Simulation summary

α-Al2O3, substitutional Ge on the Al site, total spin moment of 0 μB in the +1 charge state and 1 μB in the 0 charge state by HSE06 (remark: one charge is never the lowest (negative U); such energies were too low in their lab check) => vertical optical emission energy, conduction band to defect, charge +1 before capture 0.17 eV, vertical photoionisation energy for electron release from charge state 0 4.21 eV, vertical transition energy for radiative hole capture, initial charge state 0 3.90 eV, optical ionization energy (vertical) for hole detrapping from charge +1 7.94 eV
HfSiO4 in I41/amd, N on O's site, net spin 0 μB at charge +5 and 1 μB at charge +4, in a metastable form at charge +4 by DD-r2SCAN (remark: it has rearranged away from the named sites; the same atoms are lower as another defect; a lower electronic state was found; an unsure charge correction; such values missed their lab check) => vertical optical emission energy, conduction band to defect, charge +5 before capture 5.47 eV, optical ionization energy (vertical) for hole detrapping from charge +5 3.12 eV
baddeleyite-type HfO2, complex formed by substitutional La on the Hf site and substitutional C on the O site, 3-fold Hf-coordinated O site, mean distance 2.08 Å, total magnetic moment 1 μB for q = +2 and 2 μB for q = +1, metastable configuration for q = +1 by HISS (remark: it has rearranged away from the named sites; one charge is never the lowest (negative U); the host also self-traps holes; such values missed their lab check) => vertical transition energy for radiative hole capture, initial charge state +1 3.51 eV, optical ionization energy (vertical) for hole detrapping from charge +2 5.78 eV
4H-SiC in P63mc, complex formed by substitutional Mg on the Si site and substitutional Be on the Si site, both on k sites of Si, spin moment 0 μB in charge state -2 and 1 μB in charge state -3, metastable in charge state -3 by HSE06 (remark: the spin is unsure; the pair isn't bound at some charges; such energies were too low in their lab check) => vertical optical emission energy, conduction band to defect, charge -2 before capture 0.96 eV, vertical photoionisation energy for electron release from charge state -3 1.98 eV, vertical transition energy for radiative hole capture, initial charge state -3 1.16 eV, optical ionization energy (vertical) for hole detrapping from charge -2 2.18 eV
c-In2O3, complex formed by a missing In atom and substitutional F on the O site, 6-fold O-coordinated In site, mean distance 2.19 Å, total magnetic moment 2 μB for q = +2 and 1 μB for q = +1 by DD-r2SCAN (remark: the same atoms are lower as another defect; the host also self-traps holes; such values missed their lab check) => vertical transition energy for radiative hole capture, initial charge state +1 0.10 eV, optical ionization energy (vertical) for hole detrapping from charge +2 2.34 eV
HfZrO4 (hafnium zirconium oxide) in Pc, complex formed by interstitial H and substitutional Ta on the Hf site, total spin moment of 0 μB in the -2 charge state and 1 μB in the -3 charge state by DD-r2SCAN (remark: the host also self-traps holes; such values missed their lab check) => vertical transition energy for radiative hole capture, initial charge state -3 4.68 eV, optical ionization energy (vertical) for hole detrapping from charge -2 6.27 eV
β-Si3N4 in P63/m, complex formed by substitutional Ti on the Si site and substitutional C on the Si site, net spin moment: 0 μB for charge 0, 1 μB for charge -1, metastable defect configuration for charge 0 by DD-r2SCAN (remark: such values missed their lab check) => vertical optical emission energy, conduction band to defect, charge 0 before capture 2.74 eV, vertical photoionisation energy for electron release from charge state -1 4.24 eV, vertical transition energy for radiative hole capture, initial charge state -1 2.71 eV, optical ionization energy (vertical) for hole detrapping from charge 0 4.21 eV